Computed values

formula & space group & functional & shear modulus [GPa] & Young's modulus E [GPa] & ν & ρ_calc [g/cm3] & bulk modulus −V(∂P/∂V) [GPa] & A^U \\
\hline
calcium telluride CaTe₂ & I4/mcm & r²SCAN+rVV10 & 24.7 & 61.7 & 0.25 & 5.28 & 40.1 & 1.8 \\
Ba2Sr2Zn & I4/mmm & DFT (r2SCAN) & 8.7 & 21.6 & 0.24 & 3.48 & 13.9 & 0.29 \\